Simulation summary

compound & symmetry & functional & bulk elastic modulus [GPa] \\
\hline
MgPd₂SrZn & I4̄m2 & PBEsol & 71 \\